When Na(H2S)(SeH) (C2/m) is calculated with r2SCAN+rVV10, the electron DOS mass is 0.43 m_e, the lightest principal electron mass is 0.39 m_e, the heaviest principal electron mass is 0.49 m_e, the vertical energy gap from the conduction band edge to the next band up is 1.04 eV, the DOS effective mass m$_d$* for holes is 13.85 m_e and the minimum eigenvalue of the hole effective-mass tensor is 4.22 m_e. We ran r2SCAN on Li4Sr3Ge2N6 (C2/m) and found that its high-frequency dielectric constant is 5.00, its frequency of the softest optical mode at the Brillouin-zone center is 49 cm^-1 and its highest phonon frequency at Γ with the non-analytical term correction is 787 cm^-1.